Computed values

Within DFT-PBEsol, ordered Hf0.5Ti0.5O2 (space group I-4m2) is found to have a calculated smallest direct gap of 2.514 eV.

Within PW91, CoAgGe2 (space group Pmn21) is found to have a density of states within about 0.2 eV of the Fermi level of 0.406 states/eV per atom.